Calculated properties

formula; space group; case; method; defect formation energy [eV]
BiNaO₆Ti₂; No. 99; neutral Biᵢ defect, 30-atom supercell, elemental reference states; SevenNet-0 (machine-learned potential); 4.8